{"compound": "a-InGaZnO4:H_i", "system": "mean of O bonded to 3 In and 1 Ga", "method": "DFT-r2SCAN", "remark": "a learned potential made the glass; not checked against measurements", "energy relative to the average O site, charge +1 [eV]": 0.10}